Simulation summary

At the PBEsol on HSE06 geometries level, a missing Sn atom in rutile SnO$_{2}$ (charge -2, spin 1, about Ci symmetry, nucleus: Sn with 6 O at 1.93 to 2.12 Å, 2.1 Å from the atom with the most spin, mean of 2 alike) (remark: this charge is never the stable one; the isotropic part lacks core polarization) shows an isotropic component of the tin-119 hyperfine tensor of 112 MHz and an axial component b of the tin-119 hyperfine tensor (A∥ = A$_{iso}$ + 2b) of 2.38 MHz.